Calculated properties

[optB88-vdW] C6H3I2NSe3 [P-1] (remark: doubtful: it includes the strain energy of another functional's geometry): formation energy = 0.2 eV per atom
[MACE-MPA-0 (machine-learned potential)] C14H14Cl2N2OZn [P-1] (remark: doubtful: it includes the strain energy of another functional's geometry): formation energy = -0.3 eV per atom
[LDA] MnRuZnGa [F-43m], spins parallel: net spin moment = 0.8 μB/atom
[GGA-PBEsol] Ge6Se5Te [C2/m]: mean atomic volume = 22 Å³/atom
[BEEF-vdW] Ta [Im-3m]: K_0 = 197 GPa [expt.: bulk modulus 196.3 GPa (bcc, polycrystal, 298 K)]
[GGA-PBEsol] MgCdY6Si4 [P4/mmm]: formation energy = -0.5 eV per atom
[rigid-ion Morse (force field)] MgSiO3 [Pbca], +3% shear, axes [010] and [001]: strain energy E_s = 1.624 meV atom⁻¹, shear component of the stress tensor = 1.610 GPa
[GGA-PBEsol] Ag2HgPbS2Te2 [Aem2] (remark: doubtful): index of refraction n for 589 nm light = 2.867
[TM] Ti3VCrN5 [R3m] (remark: doubtful: it includes the strain energy of another functional's geometry): formation energy = -1.4 eV per atom
[r2SCAN+rVV10] ZrTaMo2S8 [Pmm2], -1% (010) biaxial strain: longest Zr bond length in the first coordination shell = 2.583 Å, lattice strain perpendicular to the (010) planes = 0.290 %
[LDA] tetragonal MoGe2: formation energy = -0.2 eV per atom
[PBEsol+DMFT] Co5Al4Si [P4/mmm]: largest screened d-shell local moment in the paramagnetic phase = 0.250 Bohr magnetons, largest instantaneous d-electron local moment = 1.326 Bohr magnetons, mass enhancement m*/m = 1.450